We ran DFT (r2SCAN) on an O atom (bonded to 1 In, 2 Ga and 1 Zn; 2.78 Å from the defect) at interstitial H (charge -1; as a hydroxyl; nearest metals Zn at 2.3 Å, Ga at 2.3 Å, In at 2.6 Å, Ga at 2.7 Å and Ga at 3.2 Å) in InGaZnO4 (amorphous) (remark: not checked against measurements; a learned potential made the glass; it may ionize in a larger cell; metals trap two of the electrons, and in HSE06 such forms are almost never as stable as charge +1; includes a lasting rearrangement of the glass; without the cell's charged background, about 0.2 eV higher per unit of positive charge; with the core hole its sign may differ) and found that its O 1s binding energy shift in the initial-state approximation, relative to the O mean in the pristine film is -0.06 eV and its change in the atom's initial-state O 1s binding energy on introducing the defect is -0.43 eV.

When gaseous CH2⁻ (anion of: methylene) is calculated with ωB97M-V//ωB97X-D3(BJ), the GS spin multiplicity is 2.

When one Ar atom in amorphous silicon oxycarbide with 9% C and no H (modelled as Si42C10O64) (at one cell's bottleneck, in a ring of 9 Si and 9 O atoms, centred 2.46 Å from the nearest atom of the undisturbed glass, closest contact Ar to O 2.61 Å) is calculated with r²SCAN on r²SCAN+rVV10 geometries (remark: not checked against measurements; the glass is a bond-switching model), the percolation barrier for permeation through the glass, measured from the free gas is 0.74 eV and the E_a for diffusion (highest transition state on the easiest route through the glass vs. the most stable site) is 0.83 eV.

When the reaction MoO2I2(g) + 4 BH3(g) → Mo(s) + 2 BH2OH(g) + 2 BH2I(g) + H2(g) is calculated with RPBE//rev-vdW-DF2 (remark: this method missed its lab check, putting depositions too far uphill), the ΔE_rxn (electronic) is -3.11 eV, the free energy change of the reaction at 200 °C, 1 bar of each gas is -2.89 eV, the free energy change of the reaction at 300 °C, 1 bar of each gas is -2.88 eV and the free energy change of the reaction at 400 °C, 1 bar of each gas is -2.88 eV.

We ran LAK on r²SCAN geometries on a Ga atom (bonded to 4 O at 1.82 to 1.90 Å) in amorphous In-Ga-Zn oxide (In:Ga:Zn = 1:1:2) (defect-free, quenched sample 6) (remark: such values missed their lab check; a learned potential made the glass) and found that its gallium-71 quadrupolar coupling C_Q is -23.1 MHz.

When W(NtBu)2(NMe2)2 adsorbed on Ru(0001), with a full layer of H in fcc hollows (molecularly adsorbed at 0.63 per nm²) is calculated with rev-vdW-DF2 (remark: not checked against measurements), the adsorption energy (negative if bound) is -0.84 eV.

We ran ωB97M-V//ωB97X-D3(BJ) on gaseous VH4 (name: vanadium tetrahydride) and found that its V 3d component of the MO emptied upon vertical ionization is 98 % and its rms radius of the hole orbital for vertical ionization is 0.8 angstrom.

When the initial uptake of tricarbonyl(1,3-cyclohexadiene)ruthenium after the inhibitor 3-hexyne (100 Pa; a full layer wherever it stays) on bare Ru(0001) vs. methylated amorphous SiO2 standing in for SiOCH, σ(Si-CH3) = 2.8 nm⁻², σ(OH) = 1.4 nm⁻² (p_precursor = 10 Pa) is calculated with transition-state theory on r²SCAN+rVV10 (no better than guessing on published processes) (remark: this method missed its lab check on sticking probabilities; first steps on ideal surfaces, not a film's selectivity; one patch of a glass that a learned potential made; the limits are for a further step that takes 1 s or no time; the slab may have a lower form; this approach missed its lab check on selectivity; uptake on Ru(0001) is rough), the log10 uptake-rate ratio, Ru(0001) over SiOCH, at 150 °C (lower bound) is -4.9, the log10 uptake-rate ratio, Ru(0001) over SiOCH, at 250 °C (lower bound) is -4.3, the log10 uptake-rate ratio, Ru(0001) over SiOCH, at 350 °C (lower bound) is -4.1, the upper limit of the log10 uptake-rate ratio Ru(0001)/SiOCH at 150 °C is -3.9, the upper limit of the log10 uptake-rate ratio Ru(0001)/SiOCH at 250 °C is -2.2 and the upper limit of the log10 uptake-rate ratio Ru(0001)/SiOCH at 350 °C is -2.6.

We ran hybrid DFT (HSE06) on a Si atom (bonded to 1 F at 1.57 Å and 3 O at 1.60 to 1.62 Å; bonded to the added F; 3.7 Å into the amorphous SiO2 from the interface at the Si face (0001) of 4H-SiC) at an O dangling bond (backed by one Si) with F in place of the O (charge 0; 3.3 Å into the amorphous SiO2 from the interface at the Si face (0001) of 4H-SiC) in a stack of SiO2/4H-SiC (polar faces) (remark: one small model of the interface) and found that its ground-state intrinsic atomic orbital (IAO) charge on the silicon atom is 1.90 e.

We ran r²SCAN + spin-orbit coupling + Boltzmann transport with a constant mean free path on CuPSr (space group P63/mmc) (r2SCAN lattice parameters and atomic positions) (remark: not checked against measurements; its Fermi surface is small, so slight doping could change this greatly; it has a gap, or nearly one, in some functional, so may be no metal) and found that its transverse orbital magnetoresistance Δρ/ρ at Bλ = 100 T nm (averaged over three axes) is 3.6 %, its transverse orbital magnetoresistance Δρ/ρ at Bλ = 1000 T nm (averaged over three axes) is 220 %, its orbital contribution to the longitudinal magnetoresistance at Bλ = 100 T nm, averaged over x, y and z is 0.12 % and its orbital contribution to the longitudinal magnetoresistance at Bλ = 1000 T nm, averaged over x, y and z is 1.8 %.

We ran LAK on r²SCAN geometries on an O atom (bonded to 2 In and 2 Zn at 1.95 to 2.30 Å) in amorphous indium gallium zinc oxide with an atomic ratio of In:Ga:Zn = 2:1:1 (quenched structure 4, no defects) (remark: such values missed their lab check; a learned potential made the glass) and found that its C_Q (e²qQ/h) of ¹⁷O is 2.30 MHz.

We ran scalar-relativistic PBE0 on a neutral Ge atom interacting with a neutral Re atom in vacuum (lowest electronic state found, relative to the separated-atom limit) (remark: not checked against measurements; lacks spin-orbit coupling, which matters here) and found that its potential energy of interaction with the atoms 1 Å apart is 179.6 eV, its potential energy of interaction with the atoms 1.1 Å apart is 113.3 eV, its potential energy of interaction with the atoms 1.2 Å apart is 72.43 eV, its potential energy of interaction with the atoms 1.3 Å apart is 46.49 eV, its potential energy of interaction with the atoms 1.4 Å apart is 29.16 eV and its potential energy of interaction with the atoms 1.5 Å apart is 17.56 eV.

We ran RPBE//r²SCAN+rVV10 on the reaction SiCl4(g) → SiCl3* + Cl* (dissociative adsorption) at the two atoms of one dimer (bare Ge and bare Ge) on otherwise H-saturated Ge(001)(2×1) (A = 2.56 nm² per surface cell) (remark: not checked against measurements) and found that its adsorption energy before reaction (negative if bound) is 0.29 eV and its reaction energy ΔE, separated reactants → product is -0.71 eV.

When F_i migration in rhombohedral LAO (space group R-3c) (path: the lowest for long-range travel, charge -1) is calculated with DFT (PBEsol) (remark: not checked against measurements), the E_m is 0.69 eV.

We ran LAK on r²SCAN geometries on an O atom (bonded to 3 Ga; 2.60 Å from the defect) at an O vacancy holding one H (charge +1; as H on metal; the missing O was bonded to 3 Ga; nearest metals Ga at 1.7 Å, Ga at 2.0 Å, Ga at 2.0 Å, Ga at 2.9 Å and Ga at 3.1 Å) in Ga2O3 (amorphous) (remark: such values missed their lab check; a learned potential made the glass) and found that its C_Q (e²qQ/h) of ¹⁷O is 5.57 MHz.

We ran ωB97M-V/SMD//B3LYP-D4 with no outer waters on CrF2(OH)2(H2O)2⁻ (aq) (octahedral, S = 3/2) and found that its Wiberg index for the chromium–fluorine bond is 0.41, its WBI(Cr–OH) is 0.56 and its Cr–O(H2O) WBI is 0.21.

We ran DD-r²SCAN on C on N's site in β-Si3N4 (space group P63/m) (on the N site with 3 Si neighbours at a mean 1.74 Å, net spin 1 μB at charge 0 and 0 μB at charge -1, in a metastable form at charge 0) and found that its ΔQ in the one-dimensional configuration coordinate diagram (0/-1) is 0.91 amu^½ Å and its ΔR_max between charge states 0 and -1 is 0.08 angstrom.

When Mo substitutional at the Pt site of freestanding single-layer 1T-PtSe2 is calculated with hybrid DFT (HSE06), the lowest-energy charge state for a mid-gap Fermi level is 0.00 e, the highest thermodynamically stable charge state is 1 e and the lowest stable charge state is -1 e.

When polar orthorhombic (Pca2_1) Hf0.5Zr0.5O2, Al on 3.12% of cation sites, Y on 3.12% of cation sites, compensating O vacancies on 1.56% of O sites (no applied stress, Hf15Zr15AlYO63 quasirandom supercell (one configuration), homogeneous reversal via polar-spacer layer interchange) is calculated with r²SCAN+rVV10 (remark: not checked against measurements; another path to the same state is lower), the ferroelectric switching barrier is 89.8 meV per formula unit.

We ran r²SCAN+rVV10//rev-vdW-DF2 on the reaction CNH2* → NH2* + C* on Rh(111) precovered with 4.0 C per nm² (1.01 nm² cell) (remark: not checked against measurements; the slab's lower magnetic state isn't used) and found that its ΔE of reaction with adsorbates at infinite separation is 0.82 eV.

When the gas-phase reaction WOI4 → WOI3 + I is calculated with PBE0-D3(BJ), the W-I bond length to the leaving ligand in the reactant is 2.667 angstrom, the cumulative Wiberg-Mayer bond order of the leaving ligand to the remaining fragment is 0.93, the relaxed stretching force constant of the bond being broken is 128 N/m, the q_Bader(leaving ligand) in the reactant is -0.32 e and the electronic bond dissociation energy without fragment relaxation is 235 kJ/mol.

We ran HSE06-D3(BJ)//r²SCAN+rVV10 on the etch step (*O)2(*SiH)SiH + H(g) → (*O)(*SiH)SiH• + *OH (H• breaking the Si-O back bond, from the O side; O inserted in two of its back bonds) on Si(100)-(2×1), with one H on each dimer atom (1.18 nm² cell) (remark: not checked against measurements) and found that its ΔE (separated reactants → product) is -0.09 eV.

When the gas-phase reaction MoCpMe(CO)3 → MoMe(CO)3 + Cp is calculated with CCSD(T)//PBE0-D3(BJ) (remark: not checked against measurements), the reaction enthalpy for bond cleavage at 298 K is 438.8 kJ/mol.

We ran DFT (r2SCAN) on Ga_Hf in HZO (space group P21) (atomically ordered alloy) (remark: this charge state isn't settled) and found that its nearest-neighbor Ga-O distance (charge state -3) is 2.12 angstrom and its off-center distance of the Ga dopant, charge state -3 is 0.16 angstrom.

We ran HSE06-D3//r²SCAN+rVV10 on HCOOH/α-cristobalite SiO2(101) with 4.9 Si–CH3 nm⁻² (molecularly adsorbed at 0.61 per nm²) (remark: not checked against measurements) and found that its adsorption energy (negative if bound) is -0.47 eV.

We ran PW6B95-D3(BJ)//ωB97X-D3(BJ) on Zn(C2H5)2 + OH → Zn(CH3CH)(C2H5) + H2O (abstraction, gas phase) and found that its ΔH_rxn at 298 K is -92.9 kJ/mol.

We ran ωB97M-V without VV10//ωB97X-D3(BJ) on gaseous ZnCp (name: (cyclopentadienyl)zinc) and found that its μ_tot is 0.27 D.

When Mo-doped polar orthorhombic (Pca2_1) Hf0.5Zr0.5O2 with Mo on 12.5% of the cation sites and compensating vacancies on 6.25% of the cation sites (σ = 0, single SQS configuration, Zr14Hf12Mo4O64) is calculated with DFT (r2SCAN) (remark: the polar phase is strongly distorted), the orientationally averaged static dielectric constant, clamped cell is 28.6, the ε_aa(0) at fixed strain, a being the long axis is 24.2, the κ along b (static, fixed strain) is 28.1 and the static dielectric tensor component ε_33 at fixed strain, with 3 along the polar axis c is 33.4.

When Cu diffusing by the vacancy mechanism in nickel monoaluminide (space group Pm-3m) (substitutional on the Ni site, paired with a Ni vacancy, chemical potentials limited by the elemental phases or spontaneous vacancy formation, competing compounds neglected) is calculated with DFT (r2SCAN) (remark: this method missed its lab check; an upper bound; diffusion in real samples may be far faster), the activation energy for diffusion including vacancy formation in the nickel-rich limit is 3.88 eV and the activation energy for diffusion including vacancy formation in the aluminum-rich limit is 2.82 eV.

When a nearest-neighbor O_N–V_Ga pair in wurtzite gallium(III) nitride (space group P63mc) (lowest-energy configuration for each charge state) is calculated with hybrid DFT (HSE06) (remark: not checked against measurements), the variation in defect formation energy with Fermi level at the top of the valence band, charge state -2, isotropic volume change of -1.5% is 43 meV, the variation in defect formation energy with Fermi level at the top of the valence band, charge state -2, isotropic volume change of +1.5% is -59 meV, the formation energy at -2% (001) biaxial strain relative to the unstrained crystal, charge state -2, Fermi level at the valence band maximum is -52 meV, the formation energy at +2% (001) biaxial strain relative to the unstrained crystal, charge state -2, Fermi level at the valence band maximum is -385 meV, the E_form(ε = -1%) − E_form(ε = 0), uniaxial σ ∥ [100], q = -2, E_F = E_V, lowest-energy orientation is -84 meV and the E_form(ε = +1%) − E_form(ε = 0), uniaxial σ ∥ [100], q = -2, E_F = E_V, lowest-energy orientation is -89 meV.

When an O vacancy near the interface of SiO2 on Si3N4 (5.2 Å into the amorphous SiO2 from interface 2, at a site bonded to 2 Si) is calculated with DFT (r2SCAN) (remark: one site in one model; one charge is only metastable; the same calculation in HSE06 missed its lab check), the +1/0 trap level above the valence band edge of amorphous Si3N4 is -0.74 eV.

When Ni_In in bixbyite indium(III) oxide (charge -1, spin 1, on the In site with 6 O at a mean 2.18 Å, about S6 symmetry, nucleus: In with 6 O at 2.15 to 2.23 Å, 3.3 Å from the atom with the most spin, mean of 6 alike) is calculated with PBEsol on HSE06 geometries (remark: the isotropic part lacks core polarization), the Fermi contact hyperfine parameter a of ¹¹⁵In is -57.5 MHz and the axial hyperfine parameter b for indium-115 (with A∥ = a + 2b) is -0.40 MHz.